crystal	space group	system	functional	remark	result
PbCuS2	P4/mmm	-	r2SCAN+D3(BJ)	-	density of electronic states g(E) within roughly 0.2 eV on either side of the Fermi level 0.554 states/eV per atom; mean Fermi velocity ⟨vF⟩ 5.033 10⁵ m/s
Ni3PtSi4	Pm	-	PBEsol	-	density of electronic states g(E) within roughly 0.2 eV on either side of the Fermi level 0.278 states/eV per atom
dititanium nitride (Ti2N)	R-3m	-	rSCAN	-	density of electronic states g(E) within roughly 0.2 eV on either side of the Fermi level 0.809 states/eV per atom; mean Fermi velocity ⟨vF⟩ 3.027 10⁵ m/s
B2 NiAl	Pm-3m	-2% biaxial strain in the (110) plane	MS2	-	density of electronic states g(E) within roughly 0.2 eV on either side of the Fermi level 0.399 states/eV per atom; mean Fermi velocity ⟨vF⟩ 7.174 10⁵ m/s; strain energy 9.890 meV/atom; half-trace of the in-plane stress tensor (compression negative) -8.483 GPa
PtPb4	Ccce	-	LDA	-	density of electronic states g(E) within roughly 0.2 eV on either side of the Fermi level 0.390 states/eV per atom
ZrRuSi	P-62m	at 3 GPa	PBEsol	-	density of electronic states g(E) within roughly 0.2 eV on either side of the Fermi level 0.437 states/eV per atom
Hf2Zr3N5	I4/mmm	on the lattice of Hf2Ti3N5	LDA	doubtful	density of electronic states g(E) within roughly 0.2 eV on either side of the Fermi level 0.261 states/eV per atom
PtNi3GeSi3	Pm	(001)-plane biaxial strain: +1.2%	PBE	-	density of electronic states g(E) within roughly 0.2 eV on either side of the Fermi level 0.298 states/eV per atom; strain energy 2.870 meV/atom; half-trace of the in-plane stress tensor (compression negative) 2.827 GPa
Ge2SiC	Pmm2	-	PBE	-	density of electronic states g(E) within roughly 0.2 eV on either side of the Fermi level 0.230 states/eV per atom; mean Fermi velocity ⟨vF⟩ 9.095 10⁵ m/s
GeO2	Fm-3m	-	WC	doubtful	density of electronic states g(E) within roughly 0.2 eV on either side of the Fermi level 0.047 states/eV per atom
TiNbSi4	Amm2	(001)-plane biaxial strain: -1.5%	PBE	-	density of electronic states g(E) within roughly 0.2 eV on either side of the Fermi level 0.445 states/eV per atom; strain energy 7.577 meV/atom; half-trace of the in-plane stress tensor (compression negative) -5.474 GPa
ordered Si0.5Sn0.5	I-4m2	-	LDA	-	density of electronic states g(E) within roughly 0.2 eV on either side of the Fermi level 0.395 states/eV per atom; mean Fermi velocity ⟨vF⟩ 12.65 10⁵ m/s
molybdenum (Mo)	-	uniaxially strained by -1.2% along [111]	PW91	-	density of electronic states g(E) within roughly 0.2 eV on either side of the Fermi level 0.618 states/eV per atom; mean Fermi velocity ⟨vF⟩ 8.098 10⁵ m/s
YTaAg3Ga3	P-4m2	(110)-plane biaxial strain: +0.5%	PBE	doubtful	density of electronic states g(E) within roughly 0.2 eV on either side of the Fermi level 0.498 states/eV per atom
TiRu2Al	P4/mmm	-	WC	-	density of electronic states g(E) within roughly 0.2 eV on either side of the Fermi level 0.627 states/eV per atom; mean Fermi velocity ⟨vF⟩ 3.874 10⁵ m/s
RuCoNiSi6	P3m1	-2.25% uniaxial strain along [0001]	vdW-DF-C09	-	density of electronic states g(E) within roughly 0.2 eV on either side of the Fermi level 0.366 states/eV per atom
silver (Ag)	-	-	SCAN	doubtful	density of electronic states g(E) within roughly 0.2 eV on either side of the Fermi level 0.258 states/eV per atom
PtNi3Ge2Si2	Pm	-	PBEsol	-	density of electronic states g(E) within roughly 0.2 eV on either side of the Fermi level 0.298 states/eV per atom
B1 niobium carbide	-	-	rev-vdW-DF2	-	density of electronic states g(E) within roughly 0.2 eV on either side of the Fermi level 0.370 states/eV per atom; mean Fermi velocity ⟨vF⟩ 8.024 10⁵ m/s
Re3Mn3In2C2	P-4m2	-	SCAN	not the ground state	density of electronic states g(E) within roughly 0.2 eV on either side of the Fermi level 0.697 states/eV per atom; spin polarisation near the Fermi level -19.88 %; largest local spin magnetic moment μ_spin 3.269 μB
TiRh	Pm-3m	on the lattice of MnRh	r2SCAN	-	density of electronic states g(E) within roughly 0.2 eV on either side of the Fermi level 1.266 states/eV per atom; mean Fermi velocity ⟨vF⟩ 3.783 10⁵ m/s
Ni3Sn3Sb	Cm	-	vdW-DF2	-	density of electronic states g(E) within roughly 0.2 eV on either side of the Fermi level 0.620 states/eV per atom
PdAuBi4Sb4	C222	-	PBE	-	density of electronic states g(E) within roughly 0.2 eV on either side of the Fermi level 0.553 states/eV per atom
BaZn2B2	I4/mmm	-	RPBE	-	density of electronic states g(E) within roughly 0.2 eV on either side of the Fermi level 0.416 states/eV per atom
Hf2WSiC4	P3m1	P = 4 GPa	WC	-	density of electronic states g(E) within roughly 0.2 eV on either side of the Fermi level 0.411 states/eV per atom
TiTa	Pmm2	-	PBE	-	density of electronic states g(E) within roughly 0.2 eV on either side of the Fermi level 1.274 states/eV per atom
SbB3N4	P-6m2	lattice parameters set to AlB3N4 values	LDA	doubtful	density of electronic states g(E) within roughly 0.2 eV on either side of the Fermi level 0.123 states/eV per atom
hexagonal close-packed yttrium	-	-	PBE	-	density of electronic states g(E) within roughly 0.2 eV on either side of the Fermi level 1.985 states/eV per atom; unscreened plasma energy averaged over polarisation directions 3.960 eV; free-carrier plasma energy in the ab plane 3.312 eV; Drude plasma energy ħω_p along the c axis 5.010 eV; orientation-averaged ρλ product 10.31 10⁻¹⁶ Ω m²; ρ0λ within the basal plane 15.02 10⁻¹⁶ Ω m²
WMoN2	P-6m2	+2% biaxial strain in the (0001) plane, other dimensions held	PBE	-	density of electronic states g(E) within roughly 0.2 eV on either side of the Fermi level 0.592 states/eV per atom; mean Fermi velocity ⟨vF⟩ 5.760 10⁵ m/s; strain energy 19.06 meV/atom; half-trace of the in-plane stress tensor (compression negative) 14.42 GPa
TiSnO	P3m1	-	PBE	-	density of electronic states g(E) within roughly 0.2 eV on either side of the Fermi level 0.491 states/eV per atom; mean Fermi velocity ⟨vF⟩ 3.897 10⁵ m/s
LuRhCo	Imma	+3% biaxial strain in the (001) plane, other dimensions held	PBEsol	-	density of electronic states g(E) within roughly 0.2 eV on either side of the Fermi level 1.179 states/eV per atom; spin polarisation near the Fermi level -35.28 %; largest local spin magnetic moment μ_spin 1.339 μB; strain energy 24.70 meV/atom; half-trace of the in-plane stress tensor (compression negative) 7.723 GPa
1T-platinum diselenide	P-3m1	(0001)-plane biaxial strain: -3%	LDA	-	density of electronic states g(E) within roughly 0.2 eV on either side of the Fermi level 0.257 states/eV per atom; mean Fermi velocity ⟨vF⟩ 4.472 10⁵ m/s